Simulation summary

Calculations on the Si–O bond-breaking reaction of the SiO₂ model cluster SiF₃-OSi(OH)₃ with HF and HCl in water (associative mechanism, 3 additional explicit waters, preformed etchant complex at 1 mol/L) with PBE0-D3(BJ)/SMD//B3LYP-D4 (remark: this method missed its lab check; the change with temperature is unreliable) yield a base-10 logarithm of the per-bond Eyring rate in s⁻¹ at 80 °C and a pre-associated etchant concentration of 1 mol L⁻¹ of 5.6. Calculations on MoO2Cl2 adsorbed on a full inhibitor layer of butanoic acid (bound by nPrCOOH + NH2* → C4H7O2* + NH3; 4.3 per nm²) on amorphous Si₃N₄ with 4.3 NH₂ and 4.3 NH per 100 Å² of surface (simulation cell cross-section 1.16 nm²) with transition-state theory on optB88-vdW//r²SCAN+rVV10 (remark: not checked against measurements; one patch of a glass that a learned potential made; the slab has a lower form; with estimated vibrations) yield an Arrhenius activation energy for molecular desorption (400 °C) of 0.97 eV, a log10 k_des (k_des in s⁻¹) for desorption of the intact molecule at 250 °C of 8.1, a log10 k_des (k_des in s⁻¹) for desorption of the intact molecule at 400 °C of 10.2 and a log10 k_des (k_des in s⁻¹) for desorption of the intact molecule at 550 °C of 11.5. With HSE06 on r²SCAN+rVV10 geometries, we obtain for t-Hf₀.₅Zr₀.₅O₂:Nd (P42/nmc) with 18.8% Nd on the cation sublattice and 4.69% charge-compensating V_O on the O sublattice (stress-free, Hf₁₃Zr₁₃Nd₆O₆₁ SQS supercell, one configuration) (remark: not checked against measurements; the polar phase is strongly distorted; the tetragonal cell is distorted, and is tetragonal only on average; nearer to cubic than to tetragonal; 4f levels left out) a highest occupied level relative to that of the polar Pca2_1 phase, aligned at the anions of 0.12 eV and a conduction band minimum relative to that of the polar Pca21 phase (aligned at the anions) of 0.26 eV. Calculations on a single O atom inserted into amorphous Ir₄₅Ta₅₅ (mean over cells, most stable site half filled in equilibrium with ideal triplet O2 gas) with RPBE on rescaled r²SCAN geometries (remark: not checked against measurements; a site's energy may be too low, if the glass itself settled; a learned potential made the glass) yield a log10 of the gas pressure in bar at 25 °C of -92.0, a log10 of the gas pressure in bar at 100 °C of -71.5 and a log10 of the gas pressure in bar at 400 °C of -35.5. Calculations on a Co dopant on a Ru site in Ru₂Al₃ (I4/mmm, tetragonal) with r2SCAN meta-GGA (remark: not checked against measurements) yield a formation energy relative to the most stable Co site in the extreme Ru-rich limit, where a native defect has zero formation energy of 1.16 eV, a formation energy relative to the most stable Co site in the extreme Al-rich limit, where a native defect has zero formation energy of 0.00 eV and a formation energy above that of the most favorable Co site, for chemical potentials at the middle of their allowed range of 0.00 eV. With r²SCAN ΔSCF on r²SCAN+rVV10 geometries, we obtain for a surface Zn atom (bonded to 3 O, and to N of the adsorbate; 1.2 Å below the adsorbate-free surface's top heavy atom) beside intact adsorbed pyridine on non-crystalline InGaZnO₄ carrying 6.9 OH per nm² of surface (adsorbed at a surface density of 0.86 × 10¹⁴ per cm²) (remark: its lab check passed, but had no case like this; one small patch, and a learned potential made the glass; the surface is metastable, as it has a lower form; its calibration, in a metal, may not carry over; a bond of the surface opens) a BE(Zn 2p3/2) relative to E_vac of the surface prior to adsorption (single-line experimental calibration) of 1025.86 eV. Calculations on gaseous RuMe2⁺ (quartet, cation of: dimethylruthenium) with r²SCAN-D4//ωB97X-D3(BJ) (remark: the doublet is spin-contaminated, so the true gap may differ much) yield a doublet–quartet electronic energy gap (E_D − E_Q) of 0.52 eV. With LAK + Boltzmann transport with a constant mean free path, we obtain for Lu₂Ni₁₂As₇ (P6̄, hexagonal) (at the r2SCAN equilibrium geometry) (remark: not checked against measurements) a three-axis average of the transverse orbital MR at a field-mean free path product of 100 T nm of 2.4 %, a three-axis average of the transverse orbital MR at a field-mean free path product of 1000 T nm of 80 %, an orbital contribution to the longitudinal magnetoresistance at Bλ = 100 T nm, averaged over x, y and z of 1.1 % and an orbital contribution to the longitudinal magnetoresistance at Bλ = 1000 T nm, averaged over x, y and z of 21 %.